evGW0@r²SCAN run on thortveitite-type Ge2In2O7, Se-on-Ge substitution, 1 in 8 finished: calculated widest gap near the Fermi level = 2.830 eV, calculated gap between filled and empty levels = 2.830 eV; vs experiment: undoped Ge2In2O7 (C2/m): band gap = 4.43 eV
HSE06 run on Cu2Sn3, film, in (0001) orientation,, about 13 Å thick, with Al for the outermost Sn (remark: doubtful) finished: density of states within about 0.2 eV of the Fermi level = 0.444 states/eV per atom
MACE-MPA-0+D3(BJ) (machine-learned potential) run on Mo3S5Te (Cm) finished: bulk modulus = 65 GPa
v2-sregTM run on Rh2PtIn (I4/mmm), neutral In-on-Pt antisite, 32-atom cell finished: density of states within about 0.4 eV of the Fermi level = 0.955 states/eV per atom
PBEsol+DMFT run on Zr3NbC4 (Cmmm) finished: largest lasting moment of a d shell in the paramagnet = 0.037 μB, largest instantaneous moment of a d shell = 1.639 μB
optB88-vdW run on (10-10)-oriented Al2Rh surface (P-62m), 18.4 Å film (remark: doubtful: it includes the strain energy of another functional's geometry) finished: surface energy = 1.7 J/m2
v2-sregTM run on B2CaPdPt6Sr2 (P-1), neutral Pt-on-B antisite defect, 36-atom cell finished: density of states within about 0.4 eV of the Fermi level = 0.373 states/eV per atom
PBEsol run on C2CuNZr4 (R-3m), neutral Cu-on-N antisite defect, 32-atom cell finished: density of states within about 0.4 eV of the Fermi level = 0.436 states/eV per atom
HSE06 run on Ga4AlN4P (Imm2), neutral P vacancy, 50-atom cell, from the pure elements (remark: doubtful: it includes the strain energy of another functional's geometry) finished: formation energy = -0.2 eV
rev-vdW-DF2 run on AlGaSe3, Sn-on-Ga substitution in a sheet, 1 in 6 finished: ionization energy = 5.7 eV
r²SCAN run on Al3Rh12Ti (Fmm2) finished: formation energy = -0.5 eV/atom
r²SCAN run on MoRu2 (P6_3/mmc) finished: volume = 14 Å³/atom
HSE06 run on Cu13O26Sc11Ti2 (P-1), close pair (remark: doubtful) finished: calculated widest gap near the Fermi level = 2.307 eV
r²SCAN run on (010)-oriented MgPb2Se4Sn surface (C2/m), 8.3 Å film finished: ionization energy = 4.8 eV
r²SCAN+SOC run on AgCu3Al6 (P3m1), Sn substituting for Al (site 4 of 6), 1 in 24 finished: density of states within about 0.4 eV of the Fermi level = 0.254 states/eV per atom
LDA run on (110)-oriented Ag2InY surface (Fm-3m), 7.3 Å film (remark: doubtful: it includes the strain energy of another functional's geometry) finished: surface energy = 1.3 J/m2
r²SCAN run on HfPtS4 (P-3m1) finished: calculated widest gap near the Fermi level = 0.953 eV, calculated gap between filled and empty levels = 0.953 eV
r²SCAN run on Li2HgHF6 (C2/m), (100) surface, 11.2 Å film finished: distance between the film's outermost nuclei = 9.957 Å, shortest distance between two atoms = 1.052 Å
HSE06+D3 run on I6Mn2Pb (C2/m), two-dimensional crystal, 2 layers finished: mean distance to the nearest neighbour = 2.953 Å, height between the outermost atoms = 10.82 Å, mean spacing of the layers = 7.156 Å
PBEsol run on Mg11NiSr (P-1), neutral vacant Mg site (next to 10 Mg), 26-atom cell, from the pure elements finished: formation energy = 0.7 eV
PBEsol run on Ba3Y2O6 (I4/mmm), (101) surface, 8.5 Å film finished: electron affinity = 1.3 eV
PBEsol run on CaMn2Sb2 (P-3m1) (remark: not the ground state) finished: volume = 23 Å³/atom
PET-OMat-S (machine-learned potential) run on GaNNb3 (Cmcm) finished: volume = 15 Å³/atom
PBEsol run on CoMoRuSi3 (R3m), W-on-Mo substitution (4-fold site), 1 in 6 finished: substitution energy = 0.3 eV
HSE06 run on ordered HfGa0.5Al1.5 (R-3m), Sc-on-Hf substitution, 1 in 8 finished: substitution energy = -0.1 eV
HSEsol+SOC run on (110)-oriented Cu2TaZn3 surface (P4/mmm), 6.0 Å film finished: work function = 4.5 eV
WC run on (001)-oriented InP surface (P4_2/mnm), 10.4 Å film finished: calculated smallest direct gap = 0.666 eV; vs experiment: bulk InP (F-43m): band gap = 1.34 eV (298 K)
HISS run on (11-20)-oriented As2Ca2Ra surface (P-3m1), 4.9 Å film (remark: doubtful: it includes the strain energy of another functional's geometry) finished: surface energy = 0.6 J/m2
r²SCAN+SOC run on (10-10)-oriented Au5CuSn6 surface (P-31m), 19.3 Å film (remark: doubtful) finished: density of states within about 0.2 eV of the Fermi level = 0.399 states/eV per atom
r²SCAN run on (11-20)-oriented NiAs-type STi surface, 4.8 Å film finished: work function = 3.7 eV
HSE06 run on AgInGeS4 (I-4), Se substituting for S, 1 in 20 finished: calculated widest gap near the Fermi level = 2.640 eV, calculated gap between filled and empty levels = 2.640 eV
PBEsol run on ordered GaP0.875As0.125 (Fmm2), Se-on-P substitution (site 3 of 3), 1 in 14 (remark: doubtful) finished: substitution energy = 0.6 eV